Calculated properties

At the r2SCAN on r2SCAN+rVV10 geometries level, the reaction La-O + HF → La-F + H-O of one molecule with one La-O bond in non-crystalline La2Si2O7 (for a single typical 2.46 Å bond, target La 6-fold coordinated by O, leaving O attached to 1 Si and 2 La at 120° and 132° to the bond) (remark: the same calculation in r2SCAN+rVV10 missed its lab check on reaction energies; a learned potential made the glass; other bonds change too; the search is unsure in glasses with a metal; the molecule falls apart with no barrier) shows a reaction energy (from the free gas and the empty glass, negative if favourable) of -0.40 eV.
According to rev-vdW-DF2, the TiCl4 + AlH2 → AlH2Cl + TiCl3 reaction with all species adsorbed on Al-terminated Al3Ti(110) (remark: this method puts whole depositions too far uphill) has a reaction energy (each species adsorbed separately) of 0.11 eV.
According to r2SCAN on r2SCAN+rVV10 geometries, the reaction In-O + HF → In-F + H-O of one molecule with one In-O bond in amorphous In2O3 (at one 2.18 Å bond picked as typical, with the attacked In bonded to 6 O, and the leaving O to 4 In at angles of 102°, 104° and 128° to the bond) (remark: the same calculation in r2SCAN+rVV10 missed its lab check on reaction energies; a learned potential made the glass; other bonds change too; the search is unsure in glasses with a metal; the molecule falls apart with no barrier) has a reaction energy (from the free gas and the empty glass, negative if favourable) of 0.12 eV.
At the rev-vdW-DF2 level, the reaction TiHCl* → TiH* + Cl* on N/Ti-terminated TiN(100) (remark: this method puts whole depositions too far uphill) shows a reaction energy (each species adsorbed separately) of 1.54 eV.
At the RPBE//rev-vdW-DF2 level, the surface reaction Ni(CH3CH(CH3)NC(CH2)NCH(CH3)CH3)(ads) → Ni(ads) + CH3CH(CH3)NC(CH2)NCH(CH3)CH3(ads) on NiSi2(111) (Si termination) (remark: this method puts whole depositions too far uphill) shows a reaction energy (each species adsorbed separately) of -0.09 eV.
According to rev-vdW-DF2//r2SCAN+rVV10, the reaction N-H* + MoO2Cl2 → N-MoO2Cl* + HCl on AlN(0001) with 3/4 ML NH2 and 1/4 ML NH3 on the top-layer Al atoms (1.00 nm² supercell) (remark: not checked against measurements; other bonds change too; the polar slab has an unscreened field) has a reaction energy (from the separated reactants to the separated products) of -0.18 eV.
At the RPBE//rev-vdW-DF2 level, the reaction N(CH3)2* + N2H4* → HN(CH3)2* + NH2NH* on Hf/N-terminated HfN(100) (remark: not checked against measurements; the program warned about an electronic state) shows a reaction energy (each species adsorbed separately) of -0.22 eV.
According to RPBE//rev-vdW-DF2, *CH3NH2 → *CH3NH + *H over Ru(0001) (remark: not checked against measurements) has a reaction energy (each species adsorbed separately) of 0.02 eV.
At the optB88-vdW//r2SCAN+rVV10 level, the reaction OH* + EtOH → OEt* + H2O (EtOH = ethanol) on amorphous HfO2 film surface with an areal OH density of 6.7/nm² (1.19 nm² supercell) (remark: not checked against measurements; one patch of a glass that a learned potential made) shows a reaction energy (from the separated reactants to the adsorbed products) of -1.01 eV, a reaction energy (from the separated reactants to the separated products) of -0.09 eV and a desorption energy of the gaseous product of 0.91 eV.
At the RPBE//r2SCAN+rVV10 level, the reaction Ru(dmbd)(CO)3 → Ru(CO)3* + dmbd* (Ru(dmbd)(CO)3 = tricarbonyl(2,3-dimethylbutadiene)ruthenium) on bare Pt(111) (1.07 nm² cell) (remark: not checked against measurements; its electronic state is in doubt) shows a reaction energy (from the separated reactants to the adsorbed products) of 0.76 eV.
At the HSE06-D3(BJ)//r2SCAN+rVV10 level, the reaction O-H* + Ru(EtCp)2 → O-Ru(EtCp)* + EtCpH (Ru(EtCp)2 = bis(ethylcyclopentadienyl)ruthenium) at a full inhibitor layer of (dimethylamino)trimethylsilane (bound by SiMe3(NMe2) + H* → SiC3H9* + C2H7N; 2.7 per nm²), less one molecule per cell, on amorphous WO3 with 4.1 OH per nm² (a model of tungsten's native oxide) (1.46 nm² cell) (remark: not checked against measurements; one patch of a glass that a learned potential made) shows a reaction energy (from the separated reactants to the adsorbed products) of 2.10 eV and a reaction energy (from the separated reactants to the separated products) of 1.89 eV.
At the rev-vdW-DF2 level, the reaction MoCp2Cl2* + B* → MoCp2Cl* + BCl* on Mo(110) (remark: this method puts whole depositions too far uphill) shows a reaction energy (each species adsorbed separately) of -2.58 eV.
At the r2SCAN+rVV10//rev-vdW-DF2 level, the reaction cyclo[C(CH3)(O)CHCHCHCH]* → (MeCp)* + O* on Rh(211) (remark: not checked against measurements; the slab's lower magnetic state isn't used) shows a reaction energy (each species adsorbed separately) of -0.91 eV.
According to rev-vdW-DF2//r2SCAN+rVV10, the etch step F2(g) → F (on a further Si and a further Si) + F (on the site's own Si), with the surface's Si-Si and Si-Ge parted (the first reaction of F2 near the Si-Ge back bond of (*Ge)2(*GeH)SiH; Ge in place of three of the site's Si neighbours) on Si(100)-(2×1) passivated with one H per dimer atom (two per dimer) (1.18 nm² surface cell) (remark: not checked against measurements) has a reaction energy (from the separated reactants to the product) of -5.62 eV.
At the rev-vdW-DF2 level, CHNH2* → NH2* + CH* on the Si-terminated (10-11) surface of hexagonal MoSi2 (remark: not checked against measurements) shows a reaction energy (each species adsorbed separately) of -1.11 eV.
At the HSE06-D3(BJ)//r2SCAN+rVV10 level, the reaction O-AlMe(OiPr)* → O-AlMe(OH)* + MeCH=CH2 (alkene elimination; following O-H* + AlMe2(OiPr) → O-AlMe(OiPr)* + CH4; the grafted Al is bonded to one O and one OH of the surface) on OH-terminated α-cristobalite SiO2(101), 4.9 single SiOH/nm² (1.63 nm² surface cell) (remark: not checked against measurements) shows a reaction energy (to the separated products) of 1.52 eV, a reaction energy (to the separated products, at the best site found) of 0.96 eV, a reaction energy (to the adsorbed products, before desorption) of 0.96 eV and a desorption energy of the gaseous product of 0.56 eV.
According to r2SCAN+rVV10, the reaction [C2H5S]* + HfCl4 → Cl* + [C2H5S]HfCl3 at a full inhibitor layer of ethanethiol (bound by EtSH → C2H5S* + ½ H2; 6.1 per nm²) on bare Cu(111) slab (1.48 nm² supercell) (remark: not checked against measurements) has a reaction energy (from the separated reactants to the adsorbed products) of 0.63 eV.
According to r2SCAN+rVV10//rev-vdW-DF2, H loss from SiHN(C(CH3)(NCH3))(CH3)* to give SiN(C(CH3)(NCH3))(CH3)* + H* on the Ni/Si-terminated (111) facet of NiSi (remark: not checked against measurements; the surface itself rearranges) has a reaction energy (each species adsorbed separately) of -0.86 eV.
According to RPBE//rev-vdW-DF2, the reaction SiCl3N(CH3)2* → SiCl2N(CH3)2* + Cl* on Ni-terminated δ-Ni2Si(100) (axes b < a < c) (remark: not checked against measurements) has a reaction energy (each species adsorbed separately) of -0.98 eV.
According to r2SCAN+rVV10//rev-vdW-DF2, the reaction AlH(CH3)F* → AlHF* + CH3* on Al/Rh-terminated RhAl(110) (remark: this method puts whole depositions too far uphill; a bond is so stretched that an adsorbate may be little more than its pieces) has a reaction energy (each species adsorbed separately) of 0.26 eV.
According to ωB97M-V//r2SCAN+rVV10, the reaction N-H* + Ru(tmm)(CO)3 → N-Ru(CO)3(tmm·H)* (Ru(tmm)(CO)3 = tricarbonyl(trimethylenemethane)ruthenium) at a full inhibitor layer of acetylacetone (enol) (bound by Hacac + NH2* → C5H7O2* + NH3; 3.4 per nm²), less one molecule per cell, on amorphous Si3N4 with 4.3×10¹⁴ cm⁻² NH2 and 4.3×10¹⁴ cm⁻² NH (1.16 nm² supercell) (remark: not checked against measurements; its edge-sharing tetrahedra may be unusually reactive; one patch of a glass that a learned potential made; other bonds change too; the slab has a lower form) has a reaction energy (from the separated reactants to the adsorbed products) of 0.91 eV.
At the optB88-vdW//rev-vdW-DF2 level, the reaction CO* → C* + O* on N-terminated ε-TaN(10-11) (remark: not checked against measurements) shows a reaction energy (each species adsorbed separately) of -1.43 eV.
According to RPBE//r2SCAN+rVV10, the reaction O-H* + Ru(tmm)(CO)3 → O-Ru(CO)3(tmm·H)* (Ru(tmm)(CO)3 = tricarbonyl(trimethylenemethane)ruthenium) on model ruthenium native oxide, disordered RuO2 on Ru(0001), OH density 3.8 per nm² (1.57 nm² supercell) (remark: not checked against measurements; its electronic state is in doubt; one patch of a glass that a learned potential made) has a reaction energy (from the separated reactants to the adsorbed products) of 0.64 eV.
At the rev-vdW-DF2//r2SCAN+rVV10 level, the reaction MoCl5 → MoCl4* + Cl* at a full inhibitor layer of butanethiol (bound by BuSH + OH* → C4H9S* + H2O; 5.7 per nm²) on wurtzite CoO(0001) with 5.7 bridging OH per nm² (a model of cobalt's native oxide) (1.40 nm² cell) (remark: not checked against measurements; a surface atom is drawn up, over an unknown barrier; other bonds change too; this method nearly closes the oxide's gap) shows a reaction energy (from the separated reactants to the adsorbed products) of -0.44 eV.